Task: estimate the HSE06 on r2SCAN geometries result for a Ga atom (bonded to 4 O; 3.75 Å from the defect) at an O vacancy (charge +2; the missing O was bonded to 3 In and 1 Zn; nearest metals Zn at 2.1 Å, In at 2.3 Å, In at 2.4 Å, In at 2.6 Å and Ga at 3.8 Å) in In-Ga-Zn oxide (amorphous, 3:1:1 metal atomic ratio) (remark: such values missed their lab check; a learned potential made the glass).
Answer: quadrupole coupling C_Q of ⁷¹Ga 32.3 MHz

Q: What does HSE06-D3//r2SCAN+rVV10 give for SiH(NMe2)3 adsorbed on fluorinated rutile TiO2(110), with 5.2 terminal F and 5.2 bridging F per nm² (coverage 0.87 × 10¹⁴ cm⁻², molecular state) (remark: not checked against measurements; the program warned about an electronic state; the gap nearly closes, so it's sensitive to the cell and method; depends on the slab's thickness; the surface is metastable, as it has a lower form; at best metastable, as a reacted form is lower in r2SCAN+rVV10)?
A: The adsorption energy (negative if bound) is -0.84 eV.

Q: What does HSE06 give for a complex of a single vacancy and a substitutional O dopant (V(C)–O(C)) in cubic diamond (C) (total magnetic moment 2 μB for q = 0 and 3 μB for q = -1) (remark: the spin is unsure; other motions may carry the capture; the carrier changes its orbital on the way; such barriers missed their lab check, and real ones can be far lower)?
A: The Marcus capture barrier (electron capture at charge 0) is 0.28 eV and the Marcus capture barrier (hole capture at charge -1) is 0.65 eV.

Task: estimate the DD-r2SCAN + one-dimensional multiphonon theory with HSE06 coupling result for a complex of a Si self-interstitial and a substitutional Sb dopant (Si(i)–Sb(Si)) in diamond cubic Si in Fd-3m (total magnetic moment 1 μB for q = 0 and 0 μB for q = -1) (remark: it has rearranged away from the named sites; other routes probably dominate; such values missed their lab check badly, and real capture can be far faster).
Answer: direct multiphonon capture cross-section at 300 K (electron capture at charge 0) 9.6e-22 cm²

Task: estimate the transition-state theory on PBEsol result for a single Cr adatom on Rh(110) (remark: the same calculation in r2SCAN+rVV10 missed its lab check on barriers; the prefactor is assumed, and may be tenfold off).
Answer: rate per path of exchange with a surface atom (25 °C) 1400 s⁻¹, rate per path of exchange with a surface atom (100 °C) 87000 s⁻¹, rate per path of exchange with a surface atom (250 °C) 9.8e+06 s⁻¹ and rate per path of exchange with a surface atom (400 °C) 1.3e+08 s⁻¹

Task: estimate the r2SCAN result for Re incorporated on the Ga sublattice (Re(Ga)) in Ga3AlP4 in P-43m (ordered alloy).
Answer: distance from the Re atom to its nearest neighbour, P (charge +2) 2.32 Å, displacement of the Re atom from the lattice site (charge +2) 0.02 Å, distance from the Re atom to its nearest neighbour, P (charge +1) 2.32 Å, displacement of the Re atom from the lattice site (charge +1) 0.01 Å, distance from the Re atom to its nearest neighbour, P (charge 0) 2.31 Å and displacement of the Re atom from the lattice site (charge 0) 0.01 Å

Task: estimate the HISS result for a complex of S incorporated on the N sublattice and F incorporated on the N sublattice (S(N)–F(N)) in wurtzite GaN (total magnetic moment 1 μB for q = +2 and 0 μB for q = +1) (remark: one charge is never the lowest (negative U); the pair isn't bound at some charges; such values missed their lab check).
Answer: vertical emission energy if radiative (electron capture at charge +2) 0.83 eV, vertical photoionization energy (electron release from charge +1) 3.24 eV, vertical emission energy if radiative (hole capture at charge +1) 0.82 eV and vertical photoionization energy (hole release from charge +2) 3.23 eV

Task: estimate the r2SCAN+rVV10 result for the reaction Zn-O + CH3OH → Zn-OCH3 + H-O of one molecule with one Zn-O bond in amorphous InGaZnO4 network (at one 2.05 Å bond picked for a low transition state, with the attacked Zn bonded to 4 O, and the leaving O to 2 Ga and 2 Zn at angles of 99°, 113° and 126° to the bond, before the molecule comes) (remark: a learned potential made the glass).
Answer: Bader charge of the attacked Zn 1.31 e and Bader charge of the leaving O -1.29 e

Q: What does r2SCAN+rVV10 give for a C atom (in C9H21O3Ti; bonded to H, O and 2 C; one of 3 alike) of the adsorbed product of the step O-H* + Ti(OiPr)4 → O-Ti(OiPr)3* + iPrOH on amorphous HfO2 with 6.7 OH per nm² (coverage 0.84 per nm²) (remark: one small patch, and a learned potential made the glass; the product may have lower forms)?
A: The bond length C-H is 1.10 Å, the bond length C-O is 1.41 Å, the bond length C-C is 1.52 Å and the height above the adsorbate-free surface's top heavy atom is 0.9 Å.

Q: What does rev-vdW-DF2 on r2SCAN+rVV10 geometries give for the reaction In-O + HBr → In-Br + H-O of one molecule with one In-O bond in amorphous In2O3 (at one 2.19 Å bond picked as typical, with the attacked In bonded to 6 O, and the leaving O to 4 In at angles of 97°, 98° and 99° to the bond) (remark: the same calculation in r2SCAN+rVV10 missed its lab check on reaction energies; a learned potential made the glass; other bonds change too; the search is unsure in glasses with a metal; the molecule falls apart with no barrier)?
A: The reaction energy (from the free gas and the empty glass, negative if favourable) is 1.23 eV.

Q: What does PBEsol give for wurtzite AlN with Zn on 16.7% of the cation sites and Si on 16.7% of the cation sites ((0001) film at -2% biaxial strain, one quasi-random Al32Zn8Si8N48 cell, lowest unconstrained path found for polarization reversal in 48 formula units) (remark: not checked against measurements)?
A: The switching barrier is 94.8 meV per formula unit.

Q: What does r2SCAN give for an O atom (bonded to 1 Ga and 3 Zn; 2.74 Å from the defect) at interstitial H (charge -1; as H on metal; nearest metals Zn at 1.6 Å, Zn at 2.0 Å, Zn at 2.4 Å, Ga at 2.5 Å and Ga at 2.9 Å) in amorphous ternary oxide containing gallium and zinc in a mole ratio of 1 to 2 (remark: such values missed their lab check; a learned potential made the glass; usually not the lowest form at this charge; includes a lasting rearrangement of the glass)?
A: The quadrupole coupling C_Q of ¹⁷O is -2.51 MHz and the field-gradient asymmetry η is 0.44.

Q: What does r2SCAN with half a core hole give for the mean spectrum of 64 random O atoms in In-Ga-Zn oxide (amorphous, 2:1:1 metal atomic ratio) (no defects, spectrum broadened by 1 eV and calibrated in energy to the experimental ZnO peak) (remark: not checked against measurements; a learned potential made the glass)?
A: The peak cross-section of the O K-edge absorption (1st of 2 peaks) is 0.89 Mb and the peak cross-section of the O K-edge absorption (2nd of 2 peaks) is 0.91 Mb.

Task: estimate the PBEsol ΔSCF on r2SCAN+rVV10 geometries result for a C atom (bonded to H and 2 C, and to Si of the surface) of intact adsorbed CoCp2 on bare NiSi(010), in the setting Pnma, whose b is the shortest axis (coverage 0.89 per nm²) (remark: its lab check passed, but had no case like this; the thin slab distorts; the surface is metastable, as it has a lower form; partly dissociated, with a bond stretched by over 18%; a bond of the surface opens).
Answer: core-level C 1s binding energy (from the Fermi level, calibrated to one measured line) 284.36 eV

Q: What does RPBE//rev-vdW-DF2 give for SiBr2I2* dissociation to SiBrI2* + Br* over Si-terminated HfSi(210) (lattice constants b < c < a) (remark: not checked against measurements; an adsorbate has partly split)?
A: The reaction energy (each species adsorbed separately) is -0.95 eV.

Q: What does a mean-field microkinetic model on rev-vdW-DF2 (worse than guessing on published processes) give for Ru-on-Ru(10-11) thermal ALD with Ru(C5H4Et)2, O3 and H2 dosed in that order (doses: 10 Pa for 2 s then 100 Pa for 10 s then 100 Pa for 10 s, with 5 s purges) (remark: this model missed its lab check; the model has no sink for the precursor's carbon, so any that stays limits growth; saturation is unsure, as dense layers rebuild the surface; the precursor may go on decomposing, so the real window may end far lower; the film may be impure)?
A: The lowest temperature of the ALD window (scanned from 50 to 400 °C) is 175 °C.